compound; symmetry; system; functional; remark; result
polar orthorhombic HfO2 whose cation sites are 12.5% Y and 6.25% Ce, with 3.12% of the O sites vacant to compensate; -; stress-free, one Hf26Y4Ce2O62 SQS, most favourable unconstrained ferroelectric reversal path identified in a cell of 32 f.u.; r2SCAN+rVV10; the polar phase is strongly distorted; "volume per cation site (at the transition state) 34.38 Å³; calculated band gap (at the transition state) 2.16 eV"
individual W ad-atom on W(110) whose topmost layer has one in four atoms replaced by Ge; -; -; GGA-PBEsol; "the same calculation in r2SCAN+rVV10 missed its lab check on metal adatoms; the added element's arrangement is assumed"; adsorption energy from the free atom (negative if bound) -6.741 eV
alpha-silicon nitride; -; Cd on the Si site, Wyckoff position 6c, coordinated by 4 N at an average distance of 1.73 Å; DD-RSH-CAM; this charge state isn't settled; "distance from the Cd atom to its nearest neighbour, N (charge +1) 2.07 Å; displacement of the Cd atom from the lattice site (charge +1) 0.04 Å; distance from the Cd atom to its nearest neighbour, N (charge 0) 2.04 Å; displacement of the Cd atom from the lattice site (charge 0) 0.04 Å; distance from the Cd atom to its nearest neighbour, N (charge -1) 2.05 Å; displacement of the Cd atom from the lattice site (charge -1) 0.07 Å"
one N atom replacing one O atom in amorphous In-Ga oxide (In:Ga atomic ratio 1:2); -; O site, original bond lengths 1.83 Å (Ga), 2.06 Å (In), 2.15 Å (In); r²SCAN; "a learned potential made the glass; not checked against measurements, and a related check on crystals missed; a single hole may be bound too weakly; one site in one model"; effective correlation energy U -0.95 eV
bare Si(100)-p(2×2) surface with asymmetric dimers; -; one impact of a neutral 75 eV Ar atom, normal incidence, aimed 0.1 Å from the topmost Si atom, impact parameters 0.10 Å to top-layer Si and 1.82 Å to Si lying 1.4 Å below the top, slab temperature 0 K, depth measured from the topmost host atom (negative above it); r2SCAN molecular dynamics; one trajectory, not a mean; "gain in potential energy (at 25.6 fs) 5.09 eV; gain in potential energy (at 48.5 fs) 15.44 eV; gain in potential energy (at 123 fs) 35.26 eV; gain in potential energy (at 207 fs) 24.39 eV; gain in potential energy (at 276 fs) 19.77 eV; gain in potential energy (at 333 fs) 19.69 eV"
intermediate in the aqueous cleavage of the Si-C bond of Si(OH)3-CH=CH2 (a cluster model of a low-k film, as made or after a plasma) by F⁻; -; "3 further explicit waters, etchant at 1 mol/L, associative path; at this point: adduct"; B3LYP-D4/C-PCM; -; "Si-C distance (bond to the leaving group) 1.881 Å; Si-F distance (new bond) 1.792 Å; angle between the new bond and the bond to the leaving group 89 degrees"
tetragonal (P42/nmc) HfO2 with Ca on 3.12% of the cation sites and compensating vacancies on 1.56% of the O sites; -; clamped to the polar phase's (001) plane at 0% biaxial strain, in its own lowest orientation, one quasi-random Hf31CaO63 cell; r²SCAN; "not checked against measurements; the tetragonal cell is distorted, and is tetragonal only on average; the atoms moved further after the cell was relaxed, which leaves some stress"; mean optical permittivity 4.64
the reaction cyclo[C(CC)CCH(O)CHCHCH]* → cyclo[C(CC)CCH(O)CCHCH]* + H* on Mo(111); -; -; optB88-vdW//rev-vdW-DF2; the same calculation in rev-vdW-DF2 missed its lab check; activation barrier from the adsorbed reactant 1.51 eV
amorphous InGaZnO4 with a low mass density of 5.24 g cm⁻³; -; "O atom (neighbours Ga at 1.80 Å (which has 4 O), Zn at 1.92 Å (4 O), Zn at 1.94 Å (2 O); 2.68 Å from the defect) at an O vacancy (charge 0; the missing O was bonded to 1 Ga and 2 Zn; nearest metals Zn at 1.4 Å, Zn at 1.6 Å, Ga at 1.6 Å, Zn at 3.5 Å and Ga at 3.6 Å)"; r²SCAN; "such values missed their lab check; a learned potential made the glass"; "quadrupole coupling C_Q of ¹⁷O 5.14 MHz; field-gradient asymmetry η 0.80"
a-SiO2/a-InGaZnO4 stack (model 2); -; "In atom (bonded to 5 O at 2.07 to 2.23 Å; 4.9 Å into the amorphous InGaZnO4 from the interface) in a stack"; HSE06 ΔSCF; "atoms' shifts narrowly missed their lab check; one small model of the interface"; core-level In 3d binding-energy shift (relative to the mean line inside the amorphous InGaZnO4) -0.19 eV
gas-phase dissociative electron attachment e⁻ + IrCp(CO)(OH2) → IrCp(CO)⁻ + H2O; -; -; B2GP-PLYP-D3(BJ)//ωB97X-D3(BJ); not checked against measurements; thermochemical threshold energy at 0 K -0.82 eV
am-Ga2O3; -; Ga atom (bonded to 4 O at 1.82 to 1.87 Å) (the 2nd highest in coupling of 3 such), pristine structure from quench run 2; HSE06 on r2SCAN geometries; "such values missed their lab check; a learned potential made the glass"; quadrupole coupling C_Q of ⁷¹Ga -13.7 MHz
clean RuAl(110); -; "Cl atom (bonded to Al, and to Ru of the surface; one of 2 alike) of intact adsorbed AlCl3, at a coverage of 1.00/nm²"; r2SCAN on r2SCAN+rVV10 geometries; at best metastable, as a reacted form is lower; "Bader charge of Cl (ground state) -0.72 e; Bader charge of Cl (with the core hole, counting its charge) -0.09 e; adsorbate's gain of Bader electrons with the core hole (which overstates the charge transfer) 0.52"
4H-silicon carbide; P6_3mc; In on the Si site, 4H phase, q = -1, Si lattice site with 4 Si–C distances of 1.89–1.90 Å; r²SCAN; -; "Bader charge of C (mean over 4 atoms 2.1 Å from the defect's centre) -2.53 e; Bader charge of Si (mean over 11 atoms 3.1 Å from the defect's centre) 2.74 e"
amorphous In-Ga mixed oxide with a molar In-to-Ga ratio of 2:1; -; "O atom (neighbours Ga at 1.81 Å (which has 4 O), In at 2.13 Å (5 O), In at 2.15 Å (7 O); 2.25 Å from the defect) at an O vacancy (charge +2; the missing O was bonded to 2 In and 2 Ga; nearest metals Ga at 2.2 Å, In at 2.6 Å, In at 2.7 Å, Ga at 2.7 Å and Ga at 3.4 Å)"; LAK ΔSCF on r2SCAN geometries; "not checked against measurements; a learned potential made the glass; without the cell's charged background, about 0.2 eV higher per unit of positive charge"; core-level O 1s binding-energy shift (relative to its element's mean in the defect-free film) 0.14 eV
aqueous cleavage of the Si-Si bond of Si(BH3⁻)(SiH3)(OH)-SiH3 (a cluster model of silicon with boron) by water; -; 3 additional explicit water molecules, pure water, direct pathway without an adduct; PBE0-D3(BJ)/SMD//B3LYP-D4; "this method missed its lab check; in ωB97M-V/SMD it lies below a neighboring minimum, so is no barrier from that side"; Gibbs energy of the second transition state relative to the separated reactants (2 H transfers, 25 °C) 83.7 kJ/mol
OH-covered a-SiO2 with 4.1 OH nm⁻²; -; "reaction O-H* + O-MoCl4* → (O)2MoCl3* + HCl (later ligand exchange; following O-H* + MoCl5 → O-MoCl4* + HCl; the grafted Mo is bonded to one O and one OH of the surface), surface cell area 1.45 nm²"; transition-state theory on r2SCAN+rVV10; "this method missed its lab check on barriers; a higher saddle may lie on the way; one patch of a glass that a learned potential made; the products lie above the transition state"; "log10 of the rate constant of crossing the barrier in s⁻¹ (100 °C) 6.3; log10 of the rate constant of crossing the barrier in s⁻¹ (200 °C) 7.5; log10 of the rate constant of crossing the barrier in s⁻¹ (300 °C) 8.3; log10 of the rate constant of crossing the barrier in s⁻¹ (400 °C) 8.8"
two-layer MoSe2/MoSSe heterostack (bottom to top: MoSe2, then S-Mo-Se, on sites AbA CaC); -; stacking notation starts at the bottom, capitals mark anions, common in-plane lattice imposed on the layers; rev-vdW-DF2; "not checked against measurements; sensitive to the choice of valence shells"; "energy relative to AbA BcB stacking 7.58 meV per unit cell; interlayer spacing between the facing atomic planes 3.085 Å"
H_i in a-In-Ga-Zn-O (In:Ga:Zn = 3:1:2); -; structure 3, 168 atoms per cell, EF = EC, μ = ½E(H2); r²SCAN; "a learned potential made the glass; not checked against measurements"; "formation energy at the most stable site (charge +1) -1.36 eV; formation energy at the most stable site (charge -1, counting only the hydride at -1) 0.87 eV"
gas-phase bond fission of InHI2 yielding InI2 + H; -; -; r2SCAN-D4//ωB97X-D3(BJ); not checked against measurements; bond dissociation energy at 0 K 2.56 eV
Ge-substituted ZnO (P63mc, Zn-site dopant fraction 2.78%, dopant concentration 1.2×10²¹ cm⁻³); -; periodically doped with neutral impurities, r2SCAN cell parameters from before doping, excluding SOC; TASK on r2SCAN geometries; the same calculation in HSE06 missed its lab check; "calculated change in the band gap (undoped host with as many electrons in jellium) -0.130 eV; rise of the absorption edge (undoped host with as many electrons in jellium) 1.732 eV; optical effective mass (undoped host with as many electrons in jellium) 0.540 m_e; unscreened plasma energy (undoped host with as many electrons in jellium) 2.45 eV"
Co/Si-terminated CoSi2(110) with one Co atom 1.9 Å below the surface replaced by W; -; -; rev-vdW-DF2; "this method missed its lab check on pure metals; reference state: metastable, as the impurity lies lower away from the site"; segregation energy (from the like site 3.8 Å deep, negative if this site is favored) -0.13 eV
wurtzite-structure AlN containing 8.33 at.% magnesium and 8.33 at.% titanium relative to total cations; -; (0001) film, -3% biaxial strain, Al40Mg4Ti4N48 SQS cell, homogeneous polarization switching via the h-BN-like structure; GGA-PBEsol; "the same calculation in r2SCAN+rVV10 missed its lab check; real films switch at far lower fields"; "intrinsic coercive field from the path's steepest slope (forward) 41.4 MV/cm; intrinsic coercive field from the path's steepest slope (backward) 40.3 MV/cm"
gas-phase reaction Si(CH3)3(N(CH3)2) + cyclo[OSiH2OSiH2OSiH2] → Si(CH3)3(OSiH2OSiH2OSiH2N(CH3)2); -; "second reactant: a molecular model of a siloxane ring of three Si; surface modeled: silica"; transition-state theory with Eckart tunneling on r2SCAN-D4//ωB97X-D3(BJ); not checked against measurements; "log10 of the rate constant in cm³ molecule⁻¹ s⁻¹ (100 °C, high-pressure limit) -30.5; log10 of the rate constant in cm³ molecule⁻¹ s⁻¹ (200 °C, high-pressure limit) -27.6; log10 of the rate constant in cm³ molecule⁻¹ s⁻¹ (300 °C, high-pressure limit) -25.6; log10 of the rate constant in cm³ molecule⁻¹ s⁻¹ (400 °C, high-pressure limit) -24.2"